Simulation summary

r2SCAN meta-GGA predicts that an O atom (bonded to 1 In, 1 Ga and 1 Zn; 2.63 Å from the defect) at interstitial H (charge -1; as H on metal; nearest metals In at 1.9 Å, In at 2.1 Å, In at 2.8 Å, In at 2.8 Å and Zn at 2.9 Å) in low-density amorphous structure of InGaZnO$_4$ at 4.75 grams per cubic centimetre (remark: not checked against measurements; a learned potential made the glass; the structure isn't a minimum in HSE06; usually not the lowest form at this charge; without the cell's charged background, about 0.2 eV higher per unit of positive charge; with the core hole its sign may differ) has an O 1s binding energy shift in the initial-state approximation, relative to the O mean in the pristine film of -0.10 eV and an initial-state O 1s core-level shift (CLS) from the same atom's binding energy in the pristine structure of -0.41 eV.